Calculated properties

Calculations on trigonal CoInTeO6 (No. 149) with r²SCAN yield a refractive index for light polarized perpendicular to the c axis of 2.320 and a refractive index for light polarized along the c axis of 2.042.
With r2SCAN and r2SCAN+rVV10, we obtain for tetragonal Ag2AlSbTe4 (No. 82) a refractive index for light polarized perpendicular to the c axis of 3.290 and a refractive index for light polarized along the c axis of 3.333.
With r²SCAN, we obtain for Ba4BiAsO (I4mm) a refractive index for light polarized perpendicular to the c axis of 2.885 and a refractive index for light polarized along the c axis of 2.804.
Calculations on SnGe3S4 (Pm) with r2SCAN and r2SCAN+rVV10 yield a refractive index for light polarized at θ = 75° from z and φ = 180° from x of 3.252, a refractive index for light polarized at θ = 15° from z and φ = 0° from x of 3.396 and a refractive index for light polarized along the b axis of 3.429.